DFT (PBEsol) run on Cs2FeBrF6 in I4/mmm, uniaxial strain ∥ [110]: -2.4% finished: net moment = 0.50 μB/atom